formula & symmetry & system & functional & result \\
\hline
Co$_{2}$Si$_{3}$Ge & Pn$\bar{3}$m, cubic & - & PET-OMat-S (machine-learned potential) & atomic volume 13.5 Å³ per atom \\
Ti$_{4}$AgAl$_{5}$ & P4/mmm, tetragonal & (1 1 0)-oriented surface, 6.0-Å-thick slab & r²SCAN+D3(BJ) & DOS within ~0.2 eV of E$_{F}$ 0.996 states/eV per atom \\
LaIr$_{2}$GaGe & P4/nmm, tetragonal & - & PBEsol & B$_{0}$ 159 GPa \\
TiCoPtGa & R3m, rhombohedral & Al replacing Ga (Al$_{Ga}$), substitution level 1/8 & PBEsol & substitutional energy -0.55 eV \\